## orthorhombic Ti$_4$W$_3$Al in Pmmm
DFT (r2SCAN) results
D$_{calc}$: 10.01 g/cm3
average distance from each atom to its closest neighbor: 2.685 Å
lattice parameter a: 3.227 Å
lattice constant b: 4.536 Å
c-axis length: 8.727 Å
average distance from the Ti site to the atoms in its nearest-neighbour shell: 2.897 Å

## Sn6STe5 in P-3m1
DFT (r2SCAN) results
D$_{calc}$: 6.198 g/cm3
average distance from each atom to its closest neighbor: 3.120 Å
lattice parameter a: 4.442 Å
c-axis length: 21.68 Å
average distance from the Sn site to its 6 nearest neighbors: 3.139 Å

## hexagonal Y$_3$CuAl$_5$ in P$\bar{6}$2m
DFT (r2SCAN) results
D$_{calc}$: 4.234 g/cm3
average distance from each atom to its closest neighbor: 2.765 Å
lattice parameter a: 6.987 Å
c-axis length: 4.315 Å
average distance from the Cu site to its 9 nearest neighbors: 2.757 Å

## tetragonal In$_2$Pd$_3$Zn in P4/mmm
DFT (r2SCAN) results
D$_{calc}$: 10.45 g/cm3
average distance from each atom to its closest neighbor: 2.741 Å
lattice parameter a: 3.173 Å
c-axis length: 9.696 Å
average distance from the In site to its 14 nearest neighbors: 2.983 Å